| formula | symmetry | case | theory | mean distance to the nearest neighbour [Å] | distance between the film's outermost nuclei [Å] | shortest distance between two atoms [Å] |
|---|---|---|---|---|---|---|
| KTlO (010) | C2/m | film 3.6 angstroms in thickness | HSE06 | 2.444 | 3.311 | 2.320 |